Computed values

When ZrTi2Se6 [C2/m] (+2% biaxial strain in the (001) plane, other dimensions held) is calculated with r2SCAN+D3(BJ), the energy difference ΔE with respect to the unstrained lattice is 4.606 meV/atom and the average in-plane stress (σxx + σyy)/2 (tensile > 0) is 1.708 GPa. When TiHf2NbO8 [Cm] (under uniaxial strain of -1.2% in the [001] direction) is calculated with r2SCAN, the energy difference ΔE with respect to the unstrained lattice is 1.567 meV/atom and the applied uniaxial stress (σ > 0 for tension) is -2.913 GPa. We ran r2SCAN on SrBi2SnO6 [R3] (ε_biax = -2.4% in the (10-10) plane) and found that its energy difference ΔE with respect to the unstrained lattice is -2.975 meV/atom and its average in-plane stress (σxx + σyy)/2 (tensile > 0) is -0.744 GPa. We ran HSE06 on cubic Hf3N4 [I-43d] (+3% biaxial strain in the (110) plane) (remark: doubtful) and found that its energy difference ΔE with respect to the unstrained lattice is 21.69 meV/atom. When alpha-quartz germanium(IV) oxide [P3121] (under uniaxial strain of -1% in the [0001] direction) is calculated with PET-MAD-S 1.6 (machine-learned potential), the energy difference ΔE with respect to the unstrained lattice is 0.400 meV/atom and the applied uniaxial stress (σ > 0 for tension) is -0.942 GPa. We ran PET-OMAD-S (machine-learned potential) on Pb3CdSnTe5 [R3m] (+1.6% biaxial strain in the (0001) plane, other dimensions held) and found that its energy difference ΔE with respect to the unstrained lattice is 4.379 meV/atom and its average in-plane stress (σxx + σyy)/2 (tensile > 0) is 1.342 GPa. We ran PBEsol on CrCo2PdN [P4/mmm] (under uniaxial strain of +2.4% in the [001] direction) (remark: doubtful: two programs disagree under PBEsol) and found that its energy difference ΔE with respect to the unstrained lattice is 7.198 meV/atom and its applied uniaxial stress (σ > 0 for tension) is 8.514 GPa. We ran PET-OMat-S (machine-learned potential) on BiInSb2Te6 [Imm2] (applied [001]–[010] shear of +1.2%) and found that its energy difference ΔE with respect to the unstrained lattice is -0.078 meV/atom and its tangential stress is -0.032 GPa. When HfZrSeO5 [Pm] (under uniaxial strain of -0.5% in the [010] direction) is calculated with rev-vdW-DF2, the energy difference ΔE with respect to the unstrained lattice is 0.315 meV/atom and the applied uniaxial stress (σ > 0 for tension) is -1.367 GPa. We ran PET-OMat-S (machine-learned potential) on bcc columbium (applied [110]–[001] shear of +3.6%) and found that its energy difference ΔE with respect to the unstrained lattice is -0.433 meV/atom and its tangential stress is -0.135 GPa. When α-Bi2SeO5 (ε_biax = +4.5% in the (010) plane) is calculated with rVV10, the energy difference ΔE with respect to the unstrained lattice is 18.96 meV/atom and the average in-plane stress (σxx + σyy)/2 (tensile > 0) is 3.704 GPa. We ran PET-OMAD-S (machine-learned potential) on Sn6TeSe [Pmm2] (+0.8% biaxial strain in the (010) plane) and found that its energy difference ΔE with respect to the unstrained lattice is 1.554 meV/atom and its average in-plane stress (σxx + σyy)/2 (tensile > 0) is 1.059 GPa. When cubic strontium titanium trioxide (ε_biax = -2.4% in the (111) plane) is calculated with PBEsol, the energy difference ΔE with respect to the unstrained lattice is 16.71 meV/atom and the average in-plane stress (σxx + σyy)/2 (tensile > 0) is -9.726 GPa. We ran PBEsol on FeNi4Zn3 [P4/mmm] (ε_biax = +1% in the (001) plane) and found that its energy difference ΔE with respect to the unstrained lattice is 0.594 meV/atom and its average in-plane stress (σxx + σyy)/2 (tensile > 0) is 0.974 GPa. We ran PET-OMAD-S (machine-learned potential) on rock-salt NaCl [Fm-3m] (+2.25% biaxial strain in the (110) plane) and found that its energy difference ΔE with respect to the unstrained lattice is 3.316 meV/atom and its average in-plane stress (σxx + σyy)/2 (tensile > 0) is 1.040 GPa. We ran PET-OMat-S (machine-learned potential) on FeZn13 [C2/m] (ε_biax = -1.2% in the (001) plane) and found that its energy difference ΔE with respect to the unstrained lattice is 1.760 meV/atom and its average in-plane stress (σxx + σyy)/2 (tensile > 0) is -1.616 GPa. When Sr4AuZn3 [Pmm2] (biaxially strained by -3% in the (001) plane, cell otherwise fixed) is calculated with r2SCAN (remark: doubtful), the energy difference ΔE with respect to the unstrained lattice is 12.94 meV/atom. When PtCuPTe2 [Cmc21] (ε_biax = -1% in the (100) plane) is calculated with PET-OMat-S (machine-learned potential), the energy difference ΔE with respect to the unstrained lattice is 1.876 meV/atom and the average in-plane stress (σxx + σyy)/2 (tensile > 0) is -1.361 GPa. When beta-tellurium(IV) oxide [Pbca] (ε_biax = -4.5% in the (001) plane) is calculated with HSE06+D3 (remark: doubtful: two programs disagree under rev-vdW-DF2), the energy difference ΔE with respect to the unstrained lattice is 18.91 meV/atom. When Ca2GeS4 [P21/m] (under uniaxial strain of +2.4% in the [001] direction, other dimensions fixed) is calculated with PBEsol, the energy difference ΔE with respect to the unstrained lattice is 2.839 meV/atom and the applied uniaxial stress (σ > 0 for tension) is 1.868 GPa. When BaZn2Bi2 [I4/mmm] (under uniaxial strain of +1.5% in the [110] direction) is calculated with r2SCAN (remark: doubtful: the k-mesh, or the interpolation on it, may be too coarse), the energy difference ΔE with respect to the unstrained lattice is -0.069 meV/atom and the applied uniaxial stress (σ > 0 for tension) is 0.022 GPa. When ordered PbS0.4Se0.4Te0.2 [C2/m] (under uniaxial strain of -2.25% in the [010] direction) is calculated with r2SCAN, the energy difference ΔE with respect to the unstrained lattice is 6.298 meV/atom and the applied uniaxial stress (σ > 0 for tension) is -3.138 GPa. We ran PBEsol on ordered Cu2Zn0.5Cd0.5SnS4 [C2] (biaxially strained by +2% in the (001) plane, cell otherwise fixed) and found that its energy difference ΔE with respect to the unstrained lattice is 7.859 meV/atom and its average in-plane stress (σxx + σyy)/2 (tensile > 0) is 3.172 GPa. When ordered Cd0.6Zn0.4Te [Cm] (ε_biax = +0.8% in the (100) plane) is calculated with PET-OMAD-S (machine-learned potential), the energy difference ΔE with respect to the unstrained lattice is 0.905 meV/atom and the average in-plane stress (σxx + σyy)/2 (tensile > 0) is 0.559 GPa.